Computed values

With PBEsol, we obtain for VCo (Pm-3m) (-1.5% uniaxial strain along [111]) a net spin moment of 0.9 μ_B/atom.

With PBEsol, we obtain for trigonal Cr4ZrSe8 (P-3m1) (antiferromagnetic order between adjacent (10-10) planes) a net spin moment of 0.0 μ_B/atom.